Simulation summary

| Formula | Space group | Case | Theory | Ionization potential [eV] |
|---|---|---|---|---|
| CoF6NaRb2(110) slab | Immm | outermost layer NaCoF4, subsurface F, from the bulk band edges | r²SCAN+U | 7.66 |
| pyrochlore Gd2O7Ru2(110) slab | - | outermost layer half a layer of O, subsurface half a layer of GdRu, half a layer of O and GdRuO3, from the bulk band edges | r²SCAN | 4.27 |